Task: estimate the r²SCAN+rVV10 result for monolayer GaS/TiS2.
Answer: unrelaxed work of adhesion 0.236 J/m^2, monolayer–substrate separation 3.35 angstrom, work function Φ of the contact 6.00 eV and sheet-induced vacuum level shift -0.190 eV

Task: estimate the r²SCAN+rVV10 result for Fm-3m Ag(111) on R-3m YOF(0001).
Answer: shortest distance across the interface 2.69 angstrom and dipole-induced potential shift at the interface 0.594 eV

Task: estimate the HSE result for the lead hafnium oxide PbHfO4 [P2/c].
Answer: calculated Eg 3.1 eV

Task: estimate the r²SCAN+rVV10 with HSE06 band edges result for CaWO4 (001) on a cubic C (100) substrate.
Answer: VBO (CaWO4 relative to C) -3.57 eV and CBO (CaWO4 relative to C) -3.29 eV

Q: What does a learned potential, on a structure that it relaxed and DFT didn't give for the tantalum cobalt silicide Ta8CoSi3 [P4/mcc] (partner: Cu(111), face: (1 0 0))?
A: The adhesion work with the copper (111) surface predicted by a machine-learned interatomic potential on its own optimized geometry, without DFT optimization is 4.43 J/m^2 and the wetting ratio Wad/2γ with Cu(111) (ML potential at its own optimized geometry, not DFT-optimized) is 1.24.

Task: estimate the r²SCAN+rVV10 result for the GaSb (110)/BaCu2Se2 (001) interface.
Answer: W_sep 0.918 J/m^2, shortest distance across the interface 2.43 angstrom and dipole-induced potential shift at the interface -0.427 eV

Q: What does r²SCAN+rVV10 with HSE06 band edges give for HfSi (110)/cubic C (100), fit 3 (remark: this method failed a lab check: a barrier's change between two metals on one substrate)?
A: The Schottky barrier to the conduction band is 3.50 eV and the Schottky barrier to the valence band is 1.81 eV.

Task: estimate the r²SCAN result for the tungsten ruthenium carbide W6RuC7 [P6_3/mmc].
Answer: magnetic moment 0.0 μ_B/atom